First-principles data

With RPA, on RPBE's structures, we obtain for the (0001) surface of Pt2CuAg [R-3m] (sites: 1) a RPA adsorption energy of O of 1.39 eV, a ΔE_ads of OH at the RPA level of 0.81 eV and an adsorption energy difference (O minus OH) in the random phase approximation of 0.58 eV.
With r²SCAN, we obtain for Pt2ZnGa [P4/mmm] a ρ_calc of 15.12 g/cm3, a decomposition energy (negative if stable) of 59 meV per atom, an energy of cohesion of 4.51 eV per atom and a density of states at the Fermi level of 0.21 per eV per atom.